Calculated properties

InGaSbAs in Cm by PBEsol => energy of formation -0.13 eV per atom
Ag₄CuAuV₂Te₈ in I4̄m2 by MS-B86bl (remark: doubtful: it includes the strain energy of another functional's geometry) => energy of formation -0.22 eV per atom
barium bismuth nitride Ba₆Bi₃N₂ in I4/mmm by r2SCAN => energy of formation -0.80 eV per atom
gallium carbide Ga₄C₃ in R3̄m by SOGGA => energy of formation 0.50 eV per atom
Hf-Ir-Ga compound Hf₅IrGa₂ in I4/mmm by PBEsol => energy of formation -0.40 eV per atom
CsKSF6 in P312 by r2SCAN => energy of formation -2.20 eV per atom
SrBiCuS2Se in Cmcm by WC (remark: doubtful: it includes the strain energy of another functional's geometry) => energy of formation -0.96 eV per atom
TiPt₄S₃Se₇ in P3m1 by rev-vdW-DF2 => energy of formation -0.55 eV per atom
Ba₄N₂BrI in R3̄m by PBEsol (remark: doubtful: two programs disagree under PBEsol) => energy of formation -1.29 eV per atom
Pb₂HgSeTe₂ in Imm2 by HSE06 => energy of formation -0.32 eV per atom
MgZnO2 in R3m by r2SCAN => energy of formation -2.23 eV per atom
manganese copper nickel telluride MnCu₂NiTe₄ in P4̄2m by r2SCAN => energy of formation -0.21 eV per atom
Sn₂CuTe₂F₂ in P4̄m2 by r2SCAN => energy of formation -0.98 eV per atom
CrV₃C₂N₂ in P6̄m2 by PBEsol => energy of formation -0.58 eV per atom
SnClI₃ in P6₃mc by r2SCAN-L (remark: doubtful: it includes the strain energy of another functional's geometry) => energy of formation -0.70 eV per atom
hafnium niobium selenide HfNbSe₄ in P3̄m1 by LDA (remark: doubtful: it includes the strain energy of another functional's geometry) => energy of formation -1.05 eV per atom
BiAsO4 in I41/a by HSE06 => energy of formation -1.33 eV per atom [expt.: BiAsO4 (phase not stated): formation enthalpy -795.21 kJ/mol (298.15 K)]
BaMn₂PSb in I4mm by r2SCAN (remark: doubtful: it includes the strain energy of another functional's geometry) => energy of formation -0.55 eV per atom
K₃Rb₃H₄Br₂ in C2 by vdW-DF2 => energy of formation -0.88 eV per atom
LaGaTeSe in Pm by HSE06 => energy of formation -1.41 eV per atom
Sr2TeCl2 in R-3m by SCAN+rVV10 => energy of formation -2.45 eV per atom
VTi2S2Se4 in P3m1 by r2SCAN+D3(BJ) => energy of formation -1.09 eV per atom
tin mercury sulfide SnHgS₂ in P3m1 by r2SCAN => energy of formation -0.34 eV per atom
LaMnTiSn2 in I-4m2 by r2SCAN (remark: doubtful) => energy of formation -0.50 eV per atom
CsRbCd₂SbAs in Amm2 by HSE06 => energy of formation -0.47 eV per atom
BaSr4Y4 in I4/mmm by WC (remark: doubtful: it includes the strain energy of another functional's geometry) => energy of formation 0.18 eV per atom
Ca-Mg-Ga-Sn compound CaMg₅GaSn in C2/c by optB86b-vdW (remark: doubtful: it includes the strain energy of another functional's geometry) => energy of formation -0.22 eV per atom
CoMnNi4 in Pm by HSE06 (remark: doubtful: it includes the strain energy of another functional's geometry) => energy of formation -0.06 eV per atom
Pt-Co-Al compound Pt₂CoAl₃ in P4/mmm by r2SCAN => energy of formation -0.84 eV per atom
PtRuGeSi in Pm by r2SCAN => energy of formation -0.54 eV per atom
Ca-Al-Ga compound Ca₂Al₃Ga₅ in Pm by HSE06 (remark: doubtful: it includes the strain energy of another functional's geometry) => energy of formation -0.34 eV per atom
Cs2NiH4 in I4/mmm by SevenNet-0 (machine-learned potential) => energy of formation -0.07 eV per atom